First-principles data

Within HSE, an O vacancy with added F near the interface of amorphous HfO2 on amorphous InGaZn4O7 (0.2 Å into the amorphous HfO2 from interface 1) (remark: one site in one model; the defect moves or rebonds away from this site; its depth differs with its charge) is found to have an intrinsic atomic orbital charge, F atom, q = +1 of -0.48 e.